Within SevenNet-l3i5 (machine-learned potential), RuTi2O6 in P312 is found to have a volume per atom of 11 Å^3/atom.

montroydite (HgO) in Pnma (+0.75% uniaxial strain along [100]) was studied in rev-vdW-DF2 (remark: doubtful), where its hole effective mass m_h* harmonically averaged over directions equals 1.269 m_e.

CH8AsN3O4 in P2_1/c was studied in HSE06+D3, where its calculated energy gap equals 5.8 eV.

Within hybrid DFT (HSE06), CaRhFeP2 in I-4m2 (remark: doubtful: it includes the strain energy of another functional's geometry) is found to have an E_f of -0.7 eV/atom.

Within hybrid DFT (HSE06), ZrPtSn2S8 in C2/m is found to have a calculated minimum direct band gap of 1.637 eV.

Within SOGGA, FeRuPtAu5 in Pmm2 is found to have a calculated energy gap of 0.0 eV.

Within DFT (PBEsol), YSO in P1 (ordered Cm structure with 64% unlike-atom pairs) is found to have a total energy minus that of the Cm configuration in which 82% of pairs are unlike of 26.33 meV/atom.

Mg2GaSbN4 in Pmc2_1 was studied in vdW-DF2, where its m_e* equals 0.17 m_e.